Compound; System; Theory; Remark; Net Rh growth per cycle (100 °C) [atoms/nm²]; Net Si growth per cycle (100 °C) [atoms/nm²]
plasma-free, thermal ALD of MnP-type RhSi on its own Si-terminated (011) face (indexed with b < a < c), dosing Rh(CH₂CHCH₂)₃ before SiH₄; doses: 10 Pa for 2 s then 100 Pa for 10 s, with 5 s purges; a mean-field microkinetic model on optB88-vdW//rev-vdW-DF2 (worse than guessing on published processes); "this model missed its lab check; growth from the precursor alone may be false; the precursor already loosens a ligand as it lands; the model has no sink for the precursor's carbon, so any that stays limits growth; self-limited growth, with solid SiC favoured"; 2.5; 3.3